Computed values

At the GGA-PBEsol level, MnTaMoIr (space group No. 216) shows a V/N of 15 A^3/atom.

According to GGA-PBEsol, TlPbSbBr6 (space group No. 149) has a computed direct band gap of 1.992 eV.

At the evGW@r²SCAN level, CsVCl6 (space group C2/m) shows a computed bandgap of 4.6 eV.

According to GGA-PBEsol, MoCo3 (space group P-6m2) has a computed bandgap of 0.0 eV.

At the r²SCAN level, ordered CuBS1.5Se0.5 (space group No. 7) (under uniaxial strain of -1.5% in the [100] direction) shows a photon energy at which the absorption coefficient reaches 10 μm⁻¹ of 3.040 eV, an optical reflectivity at a wavelength of 589 nm of 26.76 %, an optical constant n at 589 nm of 3.144, an optical extinction coefficient at a wavelength of 589 nm of 0.002, an optical constant n at 193 nm of 2.556 and an optical extinction coefficient at a wavelength of 193 nm of 1.188.

According to PBEsol+SOC, Fe4PdPtB4 (space group P4/m) (spins alternating (001) planes) has a total magnetic moment per atom of 0.0 μB per atom.

At the DD-RSH-CAM level, Cs2InCl5 (space group No. 123) shows a computed direct band gap of 6.644 eV.

According to HSE06+D3(BJ), ordered Hf0.8Zr0.2S0.2Se1.8 (space group No. 156) has a computed bandgap of 0.8 eV.

According to PBEsol+DMFT, CdCu4S5 (space group I-4) (on the lattice of MnCu4S5) has a max. long-lived d moment (PM state) of 0.032 μB, a max. d-shell μ_inst of 0.545 μB and a QP mass enhancement of 1.035.

At the DD-RSH-CAM level, LiLa2TaO6 (space group P21/c) (+1.2% shear strain between [100] and [010]) shows a computed direct band gap of 6.972 eV.

At the r²SCAN level, Ba2CaTaO6 (space group No. 12) ((001)-plane biaxial strain: -0.5%) shows a maximum distance from Ta to its first-shell neighbors of 1.989 Å and an out-of-plane strain normal to (001) of 0.467 %.

At the GGA-PBEsol level, CoIn2 (space group No. 180) (7.5 GPa) shows a computed bandgap of 0.0 eV.

According to HISS, Mn3CdO4 (space group No. 166) has a total magnetic moment per atom of 0.0 μB per atom.

According to SevenNet-0 (machine-learned potential), Pb3Cd2Se5 (space group No. 166) has a Voigt–Reuss–Hill shear modulus of 19.02 GPa, an aggregate Young's modulus Y (VRH) of 50.70 GPa, an elastic modulus C11 of 69.95 GPa, an elastic modulus C12 of 39.51 GPa, an elastic modulus C13 of 39.68 GPa and an elastic modulus C33 of 76.69 GPa.

According to HSE06, VTe2 (vanadium ditelluride) (space group No. 58) (lattice fixed to that of MnTe2) has a largest on-site spin moment of 1.779 μB.

According to r²SCAN+SOC, CaInSn4 (space group No. 71) has a computed bandgap of 0.0 eV.

At the LDA level, SrLiP (space group No. 194) shows a computed direct band gap of 1.338 eV.

At the PET-OMat-S (machine-learned potential) level, Ta3Mo4 (space group No. 107) shows a lowest Γ-point phonon frequency excluding acoustic modes (imaginary reported as negative) of 59.60 1/cm.

At the r²SCAN level, Cs3CrO8 (space group No. 121) shows an orientationally averaged effective hole mass (harmonic average) of 6.425 m0 and a largest on-site spin moment of 1.317 μB.

According to GGA-PBEsol, ScLiAlSn (space group No. 47) (lattice fixed to that of ScAgAlSn) has a density of states within about 0.2 eV of the Fermi energy of 0.323 states/eV per atom, an avg. Fermi velocity v_F of 6.395 10⁵ m/s, a Voigt–Reuss–Hill shear modulus of 49.48 GPa, an aggregate Young's modulus Y (VRH) of 117.2 GPa, a ν_VRH of 0.184 and a speed of sound (longitudinal, polycrystalline) of 5.429 km s⁻¹.

According to r²SCAN, Pb3Si4C2Ge5 (space group No. 160) (remark: doubtful: the result may have an error that comes from the set-up or the analysis) has a mean radius of the first coordination shell around the lead site of 2.499 Å.

According to r²SCAN+D3(BJ), C5H8F4N2O (space group No. 15) (1.5 GPa) has a maximum distance from C to its first-shell neighbors of 1.540 Å and a (V − V_0)/V_0 of -7.881 %.

At the HSE06 level, NpH3 (neptunium trihydride) (space group No. 164) shows a total magnetic moment per atom of 0.0 μB per atom.

According to r²SCAN, BaGaSiF (space group No. 129) has a V/N of 22 A^3/atom.

According to rVV10, C20H20S2 (space group No. 2) (remark: doubtful) has an average electron effective mass of 2.48 m0.

According to SevenNet-l3i5 (machine-learned potential), LuAgOSe (space group No. 129) (remark: without LO-TO splitting) has a highest-frequency Γ mode without LO–TO splitting of 497 1/cm.

At the GW (G0W0 from PBE) level, NaS2TaO7 (space group No. 63) shows a photon energy at which the absorption coefficient reaches 10 μm⁻¹ of 5.727 eV, an optical reflectivity at a wavelength of 589 nm of 8.667 %, an optical constant n at 589 nm of 1.834, an optical extinction coefficient at a wavelength of 589 nm of 0.000, an optical constant n at 193 nm of 2.448 and an optical extinction coefficient at a wavelength of 193 nm of 0.255.

According to GGA-PBEsol, SrNbF6 (space group Fm-3m) (-3.6% uniaxial strain along [110]) has a density of states within about 0.2 eV of the Fermi energy of 1.729 states/eV per atom, a strain energy of 2.178 meV/atom and a uniaxial stress σ (positive in tension) of -0.697 GPa.

At the r²SCAN level, Ba2Mo2CO5 (space group No. 123) shows a density of states within about 0.2 eV of the Fermi energy of 0.286 states/eV per atom.

According to r²SCAN, V3WTi2C6 (space group No. 164) has a density of states within about 0.4 eV of the Fermi energy of 0.431 states/eV per atom.

According to GGA-PBEsol, MgAl10O16 (space group R3m) (+1.6% uniaxial strain along [1-100]) has a V/N of 9 A^3/atom.

According to GGA-PBEsol, NiCo4Ge2 (space group No. 166) has a computed bandgap of 0.0 eV.